DFT results

At the DFT (r2SCAN) level, a Ga atom (bonded to 4 O; 3.69 Å from the defect) at an O vacancy (charge 0; the missing O was bonded to 1 In and 2 Zn; nearest metals In at 1.7 Å, Zn at 1.7 Å, Zn at 2.9 Å, Ga at 3.1 Å and Ga at 3.3 Å) in low-density a-InGaZnO₄ model with ρ = 5.24 g·cm⁻³ (remark: such values missed their lab check; a learned potential made the glass) shows a nuclear quadrupole coupling constant C_Q of ⁷¹Ga of 19.2 MHz and a ηQ of 0.44.